1. orthorhombic cesium copper selenide (CsCu₁₂Se₁₂) (space group Fmmm, No. 69): r2SCAN+rVV10 smallest eigenvalue of the plasma frequency tensor 0.55 eV, solar-weighted absorptance of a planar surface 49 %, localised surface plasmon Q factor (−ε1/ε2) for 633 nm light 0.86, 633 nm reflectivity 53 %, luminous transmittance in daylight (10 nm film) 88 %, difference in %R between polarizations (λ = 633 nm) 73 points
2. hexagonal zirconium trichloride (ZrCl₃) (space group P6₃/mcm, No. 193), wavelength: 633, thickness: 10: PBE smallest eigenvalue of the plasma frequency tensor 0.18 eV, spectral width of the transparent region above the lowest plasmon frequency 2.42 eV, 633 nm reflectivity 32 %, localised surface plasmon Q factor (−ε1/ε2) for 633 nm light 0.00, lightness L* 45, color coordinate a* 29
3. orthorhombic intermetallic Ga₄Al₆Sn (space group Immm, No. 71), wavelength: 633, thickness: 10: r2SCAN smallest eigenvalue of the plasma frequency tensor 7.75 eV, 633 nm reflectivity 89 %, localised surface plasmon Q factor (−ε1/ε2) for 633 nm light 2.02, lightness L* 96, color coordinate a* 0.00, b* 0.00
4. cubic magnesium cadmium arsenide (MgCdAs) (space group F4̄3m, No. 216), wavelength: 800, thickness: 10: PBEsol smallest eigenvalue of the plasma frequency tensor 5.85 eV, 800 nm reflectivity 33 %, localised surface plasmon Q factor (−ε1/ε2) for 800 nm light 0.00, lightness L* 67, color coordinate a* 15, b* -14
5. tetragonal intermetallic LaZn₂Al₂ (space group I4/mmm, No. 139), wavelength: 633, thickness: 10: PBEsol smallest eigenvalue of the plasma frequency tensor 3.56 eV, 633 nm reflectivity 59 %, localised surface plasmon Q factor (−ε1/ε2) for 633 nm light 0.00, lightness L* 82, color coordinate a* 0.00, b* -1
6. half-Heusler MgCuSn: r2SCAN smallest eigenvalue of the plasma frequency tensor 7.10 eV, solar-weighted absorptance of a planar surface 32 %, localised surface plasmon Q factor (−ε1/ε2) for 633 nm light 1.13, 633 nm reflectivity 52 %, luminous transmittance in daylight (10 nm film) 69 %, difference in %R between polarizations (λ = 633 nm) 0 points
7. B2 PdAl (space group Pm3̄m, No. 221), wavelength: 633, thickness: 10: PBEsol smallest eigenvalue of the plasma frequency tensor 8.12 eV, intermediate-to-maximum principal plasma frequency ratio 1, spectral width of the transparent region above the lowest plasmon frequency 0.00 eV, 633 nm reflectivity 80 %, localised surface plasmon Q factor (−ε1/ε2) for 633 nm light 3.08, lightness L* 65
8. K2Nb2O5 (space group P4/mmm): r2SCAN smallest eigenvalue of the plasma frequency tensor 3.03 eV, solar-weighted absorptance of a planar surface 58 %, localised surface plasmon Q factor (−ε1/ε2) for 633 nm light 0.00, 633 nm reflectivity 33 %, luminous transmittance in daylight (10 nm film) 95 %, difference in %R between polarizations (λ = 633 nm) 83 points
9. trigonal calcium thallium nitride (Ca₂Tl₂N) (space group P3̄m1, No. 164), wavelength: 633, thickness: 10: r2SCAN+rVV10 smallest eigenvalue of the plasma frequency tensor 0.34 eV, 633 nm reflectivity 59 %, localised surface plasmon Q factor (−ε1/ε2) for 633 nm light 0.00, lightness L* 81, color coordinate a* -3, b* 1
10. Hf6CoTe2 (space group P-62m), wavelength: 633, thickness: 10: r2SCAN+rVV10 smallest eigenvalue of the plasma frequency tensor 1.35 eV, 633 nm reflectivity 53 %, localised surface plasmon Q factor (−ε1/ε2) for 633 nm light 0.00, lightness L* 76, color coordinate a* 1, b* 2
11. monoclinic TiNbSe₃S₃ (space group Pm, No. 6), wavelength: 633, thickness: 10: r2SCAN smallest eigenvalue of the plasma frequency tensor 0.31 eV, 633 nm reflectivity 40 %, localised surface plasmon Q factor (−ε1/ε2) for 633 nm light 0.00, lightness L* 68, color coordinate a* 4, b* 1
12. tetragonal barium strontium niobium oxide (BaSrNb₂O₆) (space group P4/mmm, No. 123): r2SCAN smallest eigenvalue of the plasma frequency tensor 4.73 eV, solar-weighted absorptance of a planar surface 36 %, localised surface plasmon Q factor (−ε1/ε2) for 633 nm light 4.29, 633 nm reflectivity 80 %, luminous transmittance in daylight (10 nm film) 97 %, difference in %R between polarizations (λ = 633 nm) 2 points
13. orthorhombic rubidium gold carbide (RbAuC₄) (space group Pmma, No. 51): r2SCAN+rVV10 smallest eigenvalue of the plasma frequency tensor 0.30 eV, solar-weighted absorptance of a planar surface 70 %, localised surface plasmon Q factor (−ε1/ε2) for 1064 nm light 0.00, 1064 nm reflectivity 38 %, luminous transmittance in daylight (10 nm film) 70 %, difference in %R between polarizations (λ = 1064 nm) 43 points
14. tetragonal calcium platinum nitride (CaPtN) (space group P4/mmm, No. 123), wavelength: 633, thickness: 10: PBEsol smallest eigenvalue of the plasma frequency tensor 1.99 eV, intermediate-to-maximum principal plasma frequency ratio 0.21, spectral width of the transparent region above the lowest plasmon frequency 0.00 eV, 633 nm reflectivity 55 %, localised surface plasmon Q factor (−ε1/ε2) for 633 nm light 0.00, lightness L* 80
15. tetragonal intermetallic Ca₃Hg₂ (space group P4/mbm, No. 127): r2SCAN smallest eigenvalue of the plasma frequency tensor 3.90 eV, solar-weighted absorptance of a planar surface 26 %, localised surface plasmon Q factor (−ε1/ε2) for 633 nm light 1.51, 633 nm reflectivity 76 %, luminous transmittance in daylight (10 nm film) 46 %
16. PdAu2Al6 (space group Immm): r2SCAN smallest eigenvalue of the plasma frequency tensor 7.63 eV, solar-weighted absorptance of a planar surface 23 %, localised surface plasmon Q factor (−ε1/ε2) for 633 nm light 4.48, 633 nm reflectivity 88 %, luminous transmittance in daylight (10 nm film) 73 %, difference in %R between polarizations (λ = 633 nm) 0 points
17. rhombohedral KZr₃C₂O₂ (space group R3̄m, No. 166), wavelength: 633, thickness: 10: r2SCAN smallest eigenvalue of the plasma frequency tensor 0.32 eV, spectral width of the transparent region above the lowest plasmon frequency 0.06 eV, 633 nm reflectivity 38 %, localised surface plasmon Q factor (−ε1/ε2) for 633 nm light 0.00, lightness L* 63, color coordinate a* 6
18. cubic intermetallic Li₆Co₇Al₁₆ (space group Fm3̄m, No. 225), wavelength: 633, thickness: 10: PBEsol smallest eigenvalue of the plasma frequency tensor 2.77 eV, intermediate-to-maximum principal plasma frequency ratio 1, 633 nm reflectivity 36 %, localised surface plasmon Q factor (−ε1/ε2) for 633 nm light 0.00, lightness L* 69, color coordinate a* -2
19. SrCaPt (space group Pnma), wavelength: 633, thickness: 10: PBEsol smallest eigenvalue of the plasma frequency tensor 2.37 eV, intermediate-to-maximum principal plasma frequency ratio 0.99, 633 nm reflectivity 63 %, localised surface plasmon Q factor (−ε1/ε2) for 633 nm light 0.65, lightness L* 80, color coordinate a* -5
20. cubic thallium tungsten oxide (TlWO₃) (space group Pm3̄m, No. 221), wavelength: 633, thickness: 200: PBEsol smallest eigenvalue of the plasma frequency tensor 5.15 eV, intermediate-to-maximum principal plasma frequency ratio 1, spectral width of the transparent region above the lowest plasmon frequency 0.31 eV, 633 nm reflectivity 6 %, localised surface plasmon Q factor (−ε1/ε2) for 633 nm light 0.00, lightness L* 44
21. orthorhombic strontium calcium thallium nitride (Sr₃CaTl₂N₂) (space group Amm2, No. 38), wavelength: 830, thickness: 10: r2SCAN smallest eigenvalue of the plasma frequency tensor 0.69 eV, 830 nm reflectivity 53 %, localised surface plasmon Q factor (−ε1/ε2) for 830 nm light 0.00, lightness L* 66, color coordinate a* 9, b* -2
22. Mg4Pt5ZnGe5 (space group I-4), wavelength: 633, thickness: 10: PBEsol smallest eigenvalue of the plasma frequency tensor 6.03 eV, intermediate-to-maximum principal plasma frequency ratio 0.98, 633 nm reflectivity 81 %, localised surface plasmon Q factor (−ε1/ε2) for 633 nm light 2.28, lightness L* 85, color coordinate a* 1
23. monoclinic magnesium zirconium sulfide (MgZr₂S₄) (space group P2/m, No. 10), wavelength: 633, thickness: 10: PBEsol smallest eigenvalue of the plasma frequency tensor 2.04 eV, spectral width of the transparent region above the lowest plasmon frequency 0.00 eV, 633 nm reflectivity 21 %, localised surface plasmon Q factor (−ε1/ε2) for 633 nm light 0.00, lightness L* 64, color coordinate a* -20
24. tetragonal intermetallic Li₂MgPt₂Al₃ (space group P4̄m2, No. 115): r2SCAN smallest eigenvalue of the plasma frequency tensor 6.31 eV, solar-weighted absorptance of a planar surface 24 %, localised surface plasmon Q factor (−ε1/ε2) for 633 nm light 3.66, 633 nm reflectivity 86 %, luminous transmittance in daylight (10 nm film) 72 %
25. rhombohedral lithium fluoride (Li₇F) (space group R3̄m, No. 166), wavelength: 633, thickness: 10: r2SCAN+rVV10 smallest eigenvalue of the plasma frequency tensor 0.23 eV, 633 nm reflectivity 97 %, localised surface plasmon Q factor (−ε1/ε2) for 633 nm light 18.08, lightness L* 97, color coordinate a* -3, b* 13
26. tetragonal intermetallic CuAuAl₄ (space group I4₁/amd, No. 141): r2SCAN smallest eigenvalue of the plasma frequency tensor 7.19 eV, solar-weighted absorptance of a planar surface 31 %, localised surface plasmon Q factor (−ε1/ε2) for 633 nm light 0.48, 633 nm reflectivity 42 %, luminous transmittance in daylight (10 nm film) 53 %
27. cubic intermetallic LiMgAuIn (space group F4̄3m, No. 216), wavelength: 633, thickness: 10: PBEsol smallest eigenvalue of the plasma frequency tensor 7.12 eV, intermediate-to-maximum principal plasma frequency ratio 1, spectral width of the transparent region above the lowest plasmon frequency 0.00 eV, 633 nm reflectivity 25 %, localised surface plasmon Q factor (−ε1/ε2) for 633 nm light 0.00, lightness L* 73
28. RbSrBi2O6 (space group P4/mmm): r2SCAN smallest eigenvalue of the plasma frequency tensor 3.51 eV, solar-weighted absorptance of a planar surface 63 %
29. orthorhombic Zr₃CTe (space group Cmcm, No. 63), wavelength: 633, thickness: 10: PBEsol smallest eigenvalue of the plasma frequency tensor 2.09 eV, 633 nm reflectivity 54 %, localised surface plasmon Q factor (−ε1/ε2) for 633 nm light 0.09, lightness L* 75, color coordinate a* 3, b* 7
30. hexagonal bismuth niobium selenide (BiNbSe₂) (space group P6̄m2, No. 187), wavelength: 633, thickness: 10: r2SCAN+rVV10 smallest eigenvalue of the plasma frequency tensor 1.49 eV, 633 nm reflectivity 41 %, localised surface plasmon Q factor (−ε1/ε2) for 633 nm light 0.00, lightness L* 69, color coordinate a* 3, b* -7
31. cubic potassium tungsten oxide (KW₂O₆) (space group Fm3̄m, No. 225): r2SCAN smallest eigenvalue of the plasma frequency tensor 4.56 eV, solar-weighted absorptance of a planar surface 43 %, localised surface plasmon Q factor (−ε1/ε2) for 633 nm light 0.56, 633 nm reflectivity 39 %, luminous transmittance in daylight (10 nm film) 97 %, difference in %R between polarizations (λ = 633 nm) 0 points
32. trigonal lithium magnesium hafnium nitride (Li₂Mg₄Hf₉N₁₄) (space group P3̄m1, No. 164): r2SCAN+rVV10 smallest eigenvalue of the plasma frequency tensor 0.25 eV, solar-weighted absorptance of a planar surface 64 %, localised surface plasmon Q factor (−ε1/ε2) for 633 nm light 0.00, 633 nm reflectivity 52 %, luminous transmittance in daylight (10 nm film) 34 %, difference in %R between polarizations (λ = 633 nm) 13 points